Task: estimate the r2SCAN meta-GGA result for a Ga atom (bonded to 4 O; 3.60 Å from the defect) at interstitial H (charge +1; as a hydroxyl; nearest metals Zn at 2.5 Å, Zn at 2.5 Å, In at 2.8 Å, Zn at 3.4 Å and In at 3.5 Å) in reduced-density amorphous InGaZnO$_4$ (ρ = 5.53 g cm⁻³) (remark: not checked against measurements; a learned potential made the glass; without the cell's charged background, about 0.2 eV higher per unit of positive charge; with the core hole its sign may differ).
Answer: initial-state chemical shift of the Ga 1s binding energy from its mean in the defect-free film 0.28 eV and initial-state contribution to the Ga 1s binding energy shift, referenced to the same atom with no defect present 0.09 eV